SnTi<sub>2</sub>PbSrO<sub>8</sub> (Cm); HSE06 hybrid DFT; calculated minimum direct band gap 3.632 eV